Calculated properties

Crystal; Space group; Functional; E_form [eV per atom]
Sr3Sn4Bi; I4/mcm; r²SCAN+rVV10; -0.73